Simulation summary

GLLB-SC predicts that TiSiO4 [I41md] (biaxially strained by +0.75% in the (100) plane) has a reciprocal of the direction-averaged inverse hole effective mass of 1.915 mₑ.
PBEsol gives Sr2HfZrO6 [P4/m] a reciprocal of the direction-averaged inverse hole effective mass of 1.218 mₑ.
SCAN predicts that Te2MoO9 [Cmmm] (remark: doubtful) has a reciprocal of the direction-averaged inverse hole effective mass of 1.568 mₑ.
PBE+D3 predicts that rhombohedral Al4C3 (biaxially strained by +0.8% in the (0001) plane) has a reciprocal of the direction-averaged inverse hole effective mass of 0.775 mₑ, a strain energy of 1.968 meV/atom and a half-trace of the in-plane stress tensor (compression negative) of 3.395 GPa.